DFT results

[r2SCAN with HSE06 band edges] scheelite-type yttrium orthovanadate, Y-on-vanadium antisite, defect formation energy minimized over growth conditions: midgap formation energy = 2.98 eV
[r2SCAN with HSE06 band edges] gallium niobate (GaNbO₄) in No. 12, Nb-site vacancy, defect formation energy minimized over growth conditions (remark: further charges may be stable): midgap formation energy = 6.20 eV